First-principles data

[r2SCAN+rVV10] t-ZrO2 (110) slab in vacuum (P42/nmc, 3 cation layers), hkl relative to a 3.6 Å × 3.6 Å × 5.2 Å cell, unpassivated (remark: not checked against measurements; the film left that phase as it relaxed, and what it became depends on the search): slab energy in excess of the bulk crystal divided by the total area of both surfaces = 1.617 J m-2, energy above the bulk monoclinic (P21/c) polymorph = 950.8 meV per cation, absolute vacuum-level difference between the two surfaces = 0.02 eV
[HSE06 on r2SCAN+rVV10 geometries] free-standing wz-AlN(0001) (bulk space group P6_3mc, thickness of 6 cation layers), (2×2) surface cell of 33 Å², F⁻ added to the positive face and H⁺ to the negative face, 2 of each (remark: not checked against measurements; includes the effect of the field from its faces' net charge): slab energy in excess of the bulk crystal and free HF at 0 K, divided by the total area of both surfaces = 0.778 J m-2, ΔE vs. bulk WZ (P63mc) + free HF at 0 K = 134.8 meV per cation